DFT results

compound & system & theory & remark & initial-state Ga 1s binding-energy shift (relative to its element's mean in the defect-free film) [eV] & initial-state Ga 1s binding-energy shift (relative to the same atom without the defect) [eV] \\
\hline
amorphous InGaZnO4 (cooled at 3 K/ps) & Ga atom (bonded to 4 O; 3.21 Å from the defect) at interstitial H (charge -1; as H on metal; nearest metals Ga at 1.7 Å, Zn at 1.9 Å, Ga at 2.4 Å, Ga at 2.6 Å and Ga at 3.2 Å) & r2SCAN & not checked against measurements; a learned potential made the glass; usually not the lowest form at this charge; without the cell's charged background, about 0.2 eV higher per unit of positive charge; with the core hole its sign may differ & -0.07 & -0.03 \\